Computed values

Q: What does DFT (PBE) give for MnNi5Pd2 in Immm?
A: The mean atomic volume is 12.4 A^3/atom.